Calculated properties

Calculations on the reaction HfCp(NMe2)3 → C11H22HfN3* + H* (by C-H scission; HfCp(NMe2)3 = (cyclopentadienyl)tris(dimethylamido)hafnium) at a full inhibitor layer of ethanol (bound by EtOH → C2H5O* + ½ H2; 6.7 per nm²) on bare W(110) (1.48 nm² cell) with optB88-vdW//r²SCAN+rVV10 (remark: not checked against measurements; an unconfirmed saddle) yield a transition-state energy (relative to the separated reactants) of 1.57 eV, an activation barrier (from the adsorbed state) of 2.54 eV and a shift of the transition-state energy by the inhibitor (inhibited less uninhibited surface, each at its best site) of 4.09 eV.
With optB88-vdW//r²SCAN+rVV10, we obtain for the reaction toluidine → toluidine* (which only swaps a proton with the surface; toluidine = p-toluidine) on amorphous HfO2 with 6.7 OH per nm² (1.19 nm² cell) (remark: not checked against measurements; one patch of a glass that a learned potential made; other bonds change too; the step only swaps a proton, and leaves the molecule whole) a reaction energy (from the separated reactants to the adsorbed products) of -1.58 eV.
With r²SCAN ΔSCF on r²SCAN+rVV10 geometries, we obtain for an O atom (in MoO2; bonded to Mo) of the adsorbed product of the step MoO2Cl* → MoO2* + Cl* (earlier: MoO2Cl2 dissociates at its bond to Cl) on clean (0001) surface of cobalt (at a coverage of 1.19/nm²) (remark: not checked against measurements; the product may have lower forms) a core-level O 1s binding-energy shift (relative to O bonded to Mo in gaseous MoO2Cl2, after adding the adsorbate-free surface's work function) of -4.05 eV, an initial-state part of the O 1s shift (relative to O bonded to Mo in gaseous MoO2Cl2, after adding the adsorbate-free surface's work function) of -1.13 eV and a final-state (screening) part of the O 1s shift (relative to O bonded to Mo in gaseous MoO2Cl2, after adding the adsorbate-free surface's work function) of -2.92 eV.
Calculations on Heusler LuCu2In in Fm-3m with RPBE (remark: not checked against measurements) yield a product ρλ of resistivity and mean free path (constant mean free path) of 13.8 ×10⁻¹⁶ Ω m².